Simulation summary

[PBE] CsCl-type CsBr (Pm-3m, no. 221): orientationally averaged electronic relative permittivity εr,∞ = 3.134, mean long-wavelength refractive index = 1.770, extraordinary minus ordinary refractive index = 0.000; vs measured: electronic permittivity = 2.8 (CsCl type, infrared reflectivity oscillator fit), refractive index = 1.66
[PBE] CsKH6SnO6 (R3, no. 146): orientationally averaged electronic relative permittivity εr,∞ = 2.744, mean long-wavelength refractive index = 1.657, extraordinary minus ordinary refractive index = 0.027